First-principles data

Within harmonic transition-state theory on optB88-vdW//rev-vdW-DF2, SiI$_{3}$N(CH$_{3}$)$_{2}$* → SiI$_{2}$N(CH$_{3}$)$_{2}$* + I* on the Si-terminated TaSi$_{2}$(10-12) surface (remark: the same calculation in rev-vdW-DF2 missed its lab check on barriers) is found to have a base-10 logarithm of the forward reaction rate constant in s⁻¹ at 200 °C of 10.6, a base-10 logarithm of the forward reaction rate constant in s⁻¹ at 300 °C of 10.8, a base-10 logarithm of the forward reaction rate constant in s⁻¹ at 400 °C of 11.0 and a log10 of the reaction probability per gas-surface collision at 300 °C of -0.2.

Within harmonic transition-state theory on optB88-vdW//rev-vdW-DF2, the H-transfer step from adsorbed BH$_{2}$F to the Rh(211) surface, BH$_{2}$F* → BHF* + H* (remark: the same calculation in rev-vdW-DF2 missed its lab check on barriers; further bonds break past the saddle) is found to have a base-10 logarithm of the forward reaction rate constant in s⁻¹ at 200 °C of 9.4, a base-10 logarithm of the forward reaction rate constant in s⁻¹ at 300 °C of 10.2, a base-10 logarithm of the forward reaction rate constant in s⁻¹ at 400 °C of 10.9 and a log10 of the reaction probability per gas-surface collision at 300 °C of 0.0.

the elementary step CH$_{3}$NCN* + * → CH$_{3}$N* + CN* on Si-terminated CoSi$_{2}$(111) was studied in harmonic transition-state theory on r2SCAN+rVV10//rev-vdW-DF2 (remark: the same calculation in rev-vdW-DF2 missed its lab check on barriers), where its base-10 logarithm of the forward reaction rate constant in s⁻¹ at 200 °C equals 2.5, its base-10 logarithm of the forward reaction rate constant in s⁻¹ at 300 °C equals 4.2, its base-10 logarithm of the forward reaction rate constant in s⁻¹ at 400 °C equals 5.4 and its log10 of the reverse rate constant in s⁻¹ at 300 °C, per site at unit coverages equals 7.6.

Within harmonic transition-state theory on rev-vdW-DF2, Ti(CH₃)I₃* dissociation to TiI₃* + CH₃* on Al₃Ti(110)-Al (remark: this method missed its lab check on barriers) is found to have a base-10 logarithm of the forward reaction rate constant in s⁻¹ at 200 °C of 9.6, a base-10 logarithm of the forward reaction rate constant in s⁻¹ at 300 °C of 10.3, a base-10 logarithm of the forward reaction rate constant in s⁻¹ at 400 °C of 10.8 and a log10 of the reverse rate constant in s⁻¹ at 300 °C, per site at unit coverages of 9.2.

the reaction Ru(C2H5)Cp(CO)2* + O* → Ru(C2H5)Cp(CO)* + CO2* on Ru(0001) precovered with 7.5 O per nm² (surface cell area 1.59 nm²) was studied in harmonic transition-state theory on optB88-vdW//rev-vdW-DF2 (remark: the same calculation in rev-vdW-DF2 missed its lab check on clean surfaces' barriers; an adsorbed state may be short-lived; the barrier may be too low, as DFT didn't follow the whole path; may be too fast, as any rise to the separated fragments isn't counted), where its base-10 logarithm of the per-site forward rate constant in s⁻¹ at 200 °C and unit coverages equals -2.4, its base-10 logarithm of the per-site forward rate constant in s⁻¹ at 300 °C and unit coverages equals 0.4 and its base-10 logarithm of the per-site forward rate constant in s⁻¹ at 400 °C and unit coverages equals 2.3.

Within harmonic transition-state theory on optB88-vdW//rev-vdW-DF2, CCCHCH(O)O* dissociation into CHCC* and HCOO* on W(110) (remark: the same calculation in rev-vdW-DF2 missed its lab check on barriers) is found to have a base-10 logarithm of the forward reaction rate constant in s⁻¹ at 200 °C of 1.8, a base-10 logarithm of the forward reaction rate constant in s⁻¹ at 300 °C of 4.0, a base-10 logarithm of the forward reaction rate constant in s⁻¹ at 400 °C of 5.5 and a log10 of the reverse rate constant in s⁻¹ at 300 °C, per site at unit coverages of 4.4.

Within harmonic transition-state theory on optB88-vdW//rev-vdW-DF2, CH$_{3}$C(N)NC* dissociation into CH$_{3}$CN* and CN* on Ir(111) (remark: the same calculation in rev-vdW-DF2 missed its lab check on barriers) is found to have a base-10 logarithm of the forward reaction rate constant in s⁻¹ at 200 °C of 4.9, a base-10 logarithm of the forward reaction rate constant in s⁻¹ at 300 °C of 6.5, a base-10 logarithm of the forward reaction rate constant in s⁻¹ at 400 °C of 7.7 and a log10 of the reverse rate constant in s⁻¹ at 300 °C, per site at unit coverages of 9.0.

the H-transfer step from adsorbed SiHBr to the Mo(321) surface, SiHBr* → SiBr* + H* was studied in harmonic transition-state theory on r2SCAN+rVV10//rev-vdW-DF2 (remark: the same calculation in rev-vdW-DF2 missed its lab check on barriers; the path may rise further; only an estimate, as no saddle converged), where its base-10 logarithm of the forward reaction rate constant in s⁻¹ at 200 °C equals 9.3, its base-10 logarithm of the forward reaction rate constant in s⁻¹ at 300 °C equals 10.1, its base-10 logarithm of the forward reaction rate constant in s⁻¹ at 400 °C equals 10.6 and its log10 of the reverse rate constant in s⁻¹ at 300 °C, per site at unit coverages equals 13.1.

CHCHCCHC_ad → CHCCCHC_ad + H_ad on TiSi$_{2}$(021) (C49 phase, Si termination, axes b > c > a) was studied in harmonic transition-state theory on RPBE//rev-vdW-DF2 (remark: the saddle has no imaginary mode on a rigid slab), where its base-10 logarithm of the forward reaction rate constant in s⁻¹ at 200 °C equals -5.2, its base-10 logarithm of the forward reaction rate constant in s⁻¹ at 300 °C equals -1.9 and its base-10 logarithm of the forward reaction rate constant in s⁻¹ at 400 °C equals 0.5.

TiCl$_{3}$* → TiCl$_{2}$* + Cl* on N/Ti-terminated TiN(100) was studied in harmonic transition-state theory on RPBE//rev-vdW-DF2, where its base-10 logarithm of the forward reaction rate constant in s⁻¹ at 200 °C equals 2.7, its base-10 logarithm of the forward reaction rate constant in s⁻¹ at 300 °C equals 4.4, its base-10 logarithm of the forward reaction rate constant in s⁻¹ at 400 °C equals 5.6 and its log10 of the reverse rate constant in s⁻¹ at 300 °C, per site at unit coverages equals 7.7.

Within harmonic transition-state theory on r2SCAN+rVV10//rev-vdW-DF2, the reaction Ta((CH3)3CN)(NH3)* → Ta((CH3)3CNH)(NH2)* on N-terminated ε-TaN(10-11) (remark: the same calculation in rev-vdW-DF2 missed its lab check on barriers; a much lower path may exist) is found to have a base-10 logarithm of the forward reaction rate constant in s⁻¹ at 200 °C of -0.5, a base-10 logarithm of the forward reaction rate constant in s⁻¹ at 300 °C of 1.7, a base-10 logarithm of the forward reaction rate constant in s⁻¹ at 400 °C of 3.4 and a log10 k$_{b}$(300 °C) in s⁻¹, backward reaction of -1.7.

CHCHCHCC* dissociation into CHCHCC* and CH* on Cu(111) was studied in harmonic transition-state theory on rev-vdW-DF2 (remark: this method missed its lab check on barriers), where its base-10 logarithm of the forward reaction rate constant in s⁻¹ at 200 °C equals -4.7, its base-10 logarithm of the forward reaction rate constant in s⁻¹ at 300 °C equals -1.7, its base-10 logarithm of the forward reaction rate constant in s⁻¹ at 400 °C equals 0.5 and its log10 of the reverse rate constant in s⁻¹ at 300 °C, per site at unit coverages equals 9.4.

the elementary step SiH$_{2}$OCH$_{3}$* + * → CH$_{3}$O* + SiH$_{2}$* on Si-terminated NbSi$_{2}$(10-12) was studied in harmonic transition-state theory on RPBE//rev-vdW-DF2 (remark: the surface itself rearranges), where its base-10 logarithm of the forward reaction rate constant in s⁻¹ at 200 °C equals 11.5, its base-10 logarithm of the forward reaction rate constant in s⁻¹ at 300 °C equals 11.8 and its base-10 logarithm of the forward reaction rate constant in s⁻¹ at 400 °C equals 12.0.

Within harmonic transition-state theory on rev-vdW-DF2, B–O bond scission of BO* to B* + O* over the Si termination of NiSi$_{2}$(111) (remark: this method missed its lab check on barriers) is found to have a base-10 logarithm of the forward reaction rate constant in s⁻¹ at 200 °C of -10.5, a base-10 logarithm of the forward reaction rate constant in s⁻¹ at 300 °C of -6.4, a base-10 logarithm of the forward reaction rate constant in s⁻¹ at 400 °C of -3.5 and a log10 of the reverse rate constant in s⁻¹ at 300 °C, per site at unit coverages of 8.7.

Within harmonic transition-state theory on r2SCAN+rVV10//rev-vdW-DF2, MoOCl$_{4}$* → MoCl$_{4}$* + O* on the Si-terminated Mo$_{3}$Si(110) surface (remark: the same calculation in rev-vdW-DF2 missed its lab check on barriers) is found to have a base-10 logarithm of the forward reaction rate constant in s⁻¹ at 200 °C of 8.3, a base-10 logarithm of the forward reaction rate constant in s⁻¹ at 300 °C of 9.1, a base-10 logarithm of the forward reaction rate constant in s⁻¹ at 400 °C of 9.7, a log10 of the reverse rate constant in s⁻¹ at 300 °C, per site at unit coverages of 8.4 and a log10 of the reaction probability per gas-surface collision at 300 °C of 0.0.

Within harmonic transition-state theory on optB88-vdW//rev-vdW-DF2, the decomposition of adsorbed C$_{2}$H$_{5}$ to adsorbed C$_{2}$H$_{4}$ and adsorbed H on aluminum-terminated RuAl(100) with 9.3 preadsorbed aluminum atoms per square nanometer (surface cell area 1.07 nm²) (remark: the same calculation in rev-vdW-DF2 missed its lab check on clean surfaces' barriers) is found to have a base-10 logarithm of the forward reaction rate constant in s⁻¹ at 200 °C of -3.4, a base-10 logarithm of the forward reaction rate constant in s⁻¹ at 300 °C of -0.7, a base-10 logarithm of the forward reaction rate constant in s⁻¹ at 400 °C of 1.2 and a log10 of the reverse rate constant in s⁻¹ at 300 °C, per site at unit coverages of 3.0.

the decomposition of adsorbed HfCl$_{3}$ to adsorbed HfCl$_{2}$ and adsorbed Cl on silicon-terminated HfSi(210) (indexed with b < c < a) was studied in harmonic transition-state theory on RPBE//rev-vdW-DF2, where its base-10 logarithm of the forward reaction rate constant in s⁻¹ at 200 °C equals 1.0, its base-10 logarithm of the forward reaction rate constant in s⁻¹ at 300 °C equals 3.0, its base-10 logarithm of the forward reaction rate constant in s⁻¹ at 400 °C equals 4.4 and its log10 of the reverse rate constant in s⁻¹ at 300 °C, per site at unit coverages equals 8.4.

Within harmonic transition-state theory on r2SCAN+rVV10//rev-vdW-DF2, MoO(NH$_{2}$)* decomposition to MoO(NH)* + H* over Mo/N-terminated β-Mo$_{2}$N(001) (remark: the same calculation in rev-vdW-DF2 missed its lab check on barriers; the program warned about an electronic state) is found to have a base-10 logarithm of the forward reaction rate constant in s⁻¹ at 200 °C of 1.8, a base-10 logarithm of the forward reaction rate constant in s⁻¹ at 300 °C of 3.8, a base-10 logarithm of the forward reaction rate constant in s⁻¹ at 400 °C of 5.2 and a log10 of the reverse rate constant in s⁻¹ at 300 °C, per site at unit coverages of 2.2.

the surface reaction PtF$_{6}$(ads) + SiH$_{3}$(ads) → PtF$_{5}$(ads) + SiH$_{3}$F(ads) on Si-terminated PtSi(011) (lattice parameters b < a < c) was studied in harmonic transition-state theory on r2SCAN+rVV10//rev-vdW-DF2 (remark: the same calculation in rev-vdW-DF2 missed its lab check on barriers; no saddle, as the path falls straight to the products; further bonds break past the saddle), where its base-10 logarithm of the per-site forward rate constant in s⁻¹ at 200 °C and unit coverages equals 7.4, its base-10 logarithm of the per-site forward rate constant in s⁻¹ at 300 °C and unit coverages equals 8.2, its base-10 logarithm of the per-site forward rate constant in s⁻¹ at 400 °C and unit coverages equals 8.7 and its log10 of the reverse rate constant in s⁻¹ at 300 °C, per site at unit coverages equals -2.0.

the reaction Mo((CH3)3CN)2* → Mo(CH3C(CH2)(CH3)N)((CH3)3CN)* + H* on Si-terminated hexagonal MoSi2(10-11) was studied in harmonic transition-state theory on optB88-vdW//rev-vdW-DF2 (remark: the same calculation in rev-vdW-DF2 missed its lab check on barriers), where its base-10 logarithm of the forward reaction rate constant in s⁻¹ at 200 °C equals -0.5, its base-10 logarithm of the forward reaction rate constant in s⁻¹ at 300 °C equals 1.8, its base-10 logarithm of the forward reaction rate constant in s⁻¹ at 400 °C equals 3.5 and its log10 of the reverse rate constant in s⁻¹ at 300 °C, per site at unit coverages equals -1.2.

CH$_{3}$C(CH$_{2}$)N(ads) → CH$_{3}$CCH$_{2}$(ads) + N(ads) on Al-terminated θ-phase CuAl$_{2}$(001) was studied in harmonic transition-state theory on r2SCAN+rVV10//rev-vdW-DF2 (remark: the same calculation in rev-vdW-DF2 missed its lab check on barriers), where its base-10 logarithm of the forward reaction rate constant in s⁻¹ at 200 °C equals -0.8, its base-10 logarithm of the forward reaction rate constant in s⁻¹ at 300 °C equals 1.6, its base-10 logarithm of the forward reaction rate constant in s⁻¹ at 400 °C equals 3.2 and its log10 of the reverse rate constant in s⁻¹ at 300 °C, per site at unit coverages equals -1.9.

Within harmonic transition-state theory on optB88-vdW//rev-vdW-DF2, the decomposition of adsorbed SiBrI to adsorbed SiBr and adsorbed I on silicon-terminated TiSi(210) (indexed with b < c < a) (remark: the same calculation in rev-vdW-DF2 missed its lab check on barriers) is found to have a base-10 logarithm of the forward reaction rate constant in s⁻¹ at 200 °C of 11.6, a base-10 logarithm of the forward reaction rate constant in s⁻¹ at 300 °C of 11.8, a base-10 logarithm of the forward reaction rate constant in s⁻¹ at 400 °C of 11.9 and a log10 of the reverse rate constant in s⁻¹ at 300 °C, per site at unit coverages of 12.7.

the dissociation step *Sc(CH$_{3}$)I$_{2}$ → *ScI$_{2}$ + *CH$_{3}$ on the (111) facet of Al$_{3}$Sc terminated by both Al and Sc was studied in harmonic transition-state theory on r2SCAN+rVV10//rev-vdW-DF2 (remark: the same calculation in rev-vdW-DF2 missed its lab check on barriers), where its base-10 logarithm of the forward reaction rate constant in s⁻¹ at 200 °C equals 6.2, its base-10 logarithm of the forward reaction rate constant in s⁻¹ at 300 °C equals 7.3, its base-10 logarithm of the forward reaction rate constant in s⁻¹ at 400 °C equals 8.1 and its log10 of the reverse rate constant in s⁻¹ at 300 °C, per site at unit coverages equals 9.2.

Within harmonic transition-state theory on rev-vdW-DF2, the reaction SiC* → C* + Si* on Ni-terminated δ-Ni2Si(100) (axes b < a < c) (remark: this method missed its lab check on barriers; the surface itself rearranges) is found to have a base-10 logarithm of the forward reaction rate constant in s⁻¹ at 200 °C of 9.2, a base-10 logarithm of the forward reaction rate constant in s⁻¹ at 300 °C of 9.8, a base-10 logarithm of the forward reaction rate constant in s⁻¹ at 400 °C of 10.2 and a log10 of the reverse rate constant in s⁻¹ at 300 °C, per site at unit coverages of 9.8.